First-principles data

| Compound | Space group | System | Functional | Result |
|---|---|---|---|---|
| Y₂Au₂MgSn | P3m1, No. 156 | - | PET-OMat-S (machine-learned potential) | lowest optical phonon frequency at Γ (imaginary shown as negative) 55.77 cm-1 |
| Nb₃ZrN₄ | C2/m, No. 12 | - | PET-MAD-S 1.6 (machine-learned potential) | lowest optical phonon frequency at Γ (imaginary shown as negative) -150.8 cm-1 |
| Hg₃SeTe₂ | P3m1, No. 156 | on the lattice of Cd3SeTe2 | PET-OMAD-S (machine-learned potential) | lowest optical phonon frequency at Γ (imaginary shown as negative) 12.95 cm-1 |
| Al₂AsSb | R3m, No. 160 | -1% biaxial strain in the (11-20) plane | PBE | lowest optical phonon frequency at Γ (imaginary shown as negative) 57.66 cm-1 |
| ZnHgSeTe | Pmm2, No. 25 | - | PBE | lowest optical phonon frequency at Γ (imaginary shown as negative) 34.28 cm-1 |
| HfZrTi2O8 | Cm | - | PBEsol | lowest optical phonon frequency at Γ (imaginary shown as negative) 94.37 cm-1; average ε∞ 4.891; mean long-wavelength refractive index 2.212 |
| K₂TaNbO₆ | Fm3̄m, No. 225 | - | MACE-MPA-0 (machine-learned potential) | lowest optical phonon frequency at Γ (imaginary shown as negative) -137.9 cm-1 |
| V₂GeO | Cmmm, No. 65 | - | PBEsol | lowest optical phonon frequency at Γ (imaginary shown as negative) -176.3 cm-1 |
| SnPbSi | P3m1 | - | PET-MAD-S 1.6 (machine-learned potential) | lowest optical phonon frequency at Γ (imaginary shown as negative) 23.20 cm-1 |
| YScAl2O6 | Imm2 | - | PBEsol | lowest optical phonon frequency at Γ (imaginary shown as negative) -79.08 cm-1; average ε∞ 4.393; mean long-wavelength refractive index 2.096 |
| CdHgSTe | P3m1, No. 156 | - | revPBE | lowest optical phonon frequency at Γ (imaginary shown as negative) 20.15 cm-1 |
| HfWO₄ | I4̄m2, No. 119 | - | LDA | lowest optical phonon frequency at Γ (imaginary shown as negative) -78.07 cm-1 |
| PtCu | P4/mmm | at 6 GPa | PET-OMat-S (machine-learned potential) | lowest optical phonon frequency at Γ (imaginary shown as negative) 170.2 cm-1 |
| GaAlAsSb | P3m1 | -1.6% uniaxial strain along [0001] | PET-OMAD-S (machine-learned potential) | lowest optical phonon frequency at Γ (imaginary shown as negative) 50.56 cm-1 |
| InAl₂As₂Sb | P3m1, No. 156 | - | PET-OMat-S (machine-learned potential) | lowest optical phonon frequency at Γ (imaginary shown as negative) 41.55 cm-1 |
| zinc-blende ZnS | F4̄3m, No. 216 | +1% biaxial strain in the (001) plane | PBEsol | lowest optical phonon frequency at Γ (imaginary shown as negative) 276.2 cm-1 |